Calculated properties

We ran r²SCAN+rVV10//rev-vdW-DF2 on MoCl3 adsorbed on Si-terminated t-MoSi2(112) (remark: the same calculation in rev-vdW-DF2 missed its lab check; some starts fell apart, so it may be short-lived) and found that its binding energy to the surface (negative if bound) is -4.80 eV and its formation energy w.r.t. Mo(s) + HCl(g) + H2(g) is -4.11 eV. When the reaction SiH3CH3(g) + H* → SiH2CH3* + H2(g) (exchange with a surface group; the two bonds swap partners) at a surface Si atom on H-terminated Si(001)-(2×1) (2.36 nm² cell) is calculated with transition-state theory on rev-vdW-DF2//r²SCAN+rVV10 (remark: not checked against measurements), the decadic logarithm of the rate of passage over the barrier (s⁻¹ per empty site) starting from gas at 1 Torr and 400 °C is -13.3, the decadic logarithm of the rate of passage over the barrier (s⁻¹ per empty site) starting from gas at 1 Torr and 600 °C is -9.6, the decadic logarithm of the rate of passage over the barrier (s⁻¹ per empty site) starting from gas at 1 Torr and 800 °C is -7.3, the decadic logarithm of the rate of passage over the barrier (s⁻¹ per empty site) starting from gas at 1 Torr and 1000 °C is -5.6, the log10 of the rate constant (s⁻¹) for reaction from the adsorbed state at 400 °C is -4.5 and the log10 of the rate constant (s⁻¹) for reaction from the adsorbed state at 600 °C is -0.6.